Computed values

According to r2SCAN shifted to the HSE06 gap, K2NaIrO6 [Fm-3m] has a refractive index at long wavelengths of 2.68, an electronic permittivity of 7.19, a refractive index at 589 nm of 4.02, an onset of direct absorption at 1 per μm of 1.57 eV, a calculated onset above band gap of 0.33 eV and an onset of direct absorption at 10 per μm of 2.20 eV. At the r2SCAN level, V [Im-3m] shows a permittivity at 633 nm (ε1) of 7.0 and a permittivity at 633 nm (ε2) of 20. According to HSE06, Ti2Se9 [P-1] has a calculated band gap of 1.40 eV. According to r2SCAN, La2TeO6 [P321] has an electron mass (in the ab plane) of 1.5 m_e and an electron mass (along c) of 0.73 m_e. According to r2SCAN+rVV10 shifted to the HSE06 gap, C2H7GdO8S [P-1] has a refractive index at long wavelengths of 1.63, an electronic permittivity of 2.64, a refractive index at 589 nm of 1.64, a birefringence at long wavelengths of 0.061, a birefringence at 589 nm of 0.064 and a Abbe number of 77. According to r2SCAN, Sr2Ni5Zn12 [R-3m] has a volume of 15.2 Å³ per atom. At the r2SCAN level, Sr3MoN4 [Pbca] shows a gap slope with pressure of 20.6 meV/GPa, a calculated gap slope with log volume of -1.38 eV, a calculated least direct gap slope with log volume of -1.37 eV and a hydrostatic bulk modulus of 66.9 GPa. According to r2SCAN+rVV10, C22H16N2O [P1] has an energy above hull of 227 meV/atom, a cohesive energy of 5.34 eV/atom and a density of 1.41 g/cm³.